At the r2SCAN level, Rb2Se3O7 (P-1) shows a hole mass (at 13° from [11−1]) of 4.8 m_e, a hole mass (at 22° from b) of 13 m_e and a hole mass (at 27° from the normal to the bc plane) of 23 m_e.
According to r2SCAN+rVV10, C11H13NO (P21) has a hole mass (along b) of 3.8 m_e and a hole mass (at 5° from a) of 15 m_e.